DFT (PBEsol) gives a mercury substitutional on gallium (next to 8 Ga and 4 La) in LaScGa₆ (P4/mmm) (substitution level 1/24) an electronic density of states near the Fermi level (within about 0.4 eV) of 0.448 states/eV per atom.
DFT (PBEsol) gives a BaCF(010) slab (C2/m) (10.8 Å thick layer) (remark: doubtful: the cell isn't fully relaxed) a surface energy of 0.53 J m⁻².
DFT (PBEsol) gives a boron substitutional on nitrogen (site 3 of 3) in Sc₄HfN₅ (Immm) (20% B-doped) an electronic density of states near the Fermi level (within about 0.4 eV) of 0.297 states/eV per atom.
DFT (PBEsol) gives Co₆AgCu (C2/m) an electronic density of states near the Fermi level (within about 0.4 eV) of 1.181 states/eV per atom, a spin polarization near the Fermi level of -72.56 % and a maximum local spin moment of 1.721 μ_B.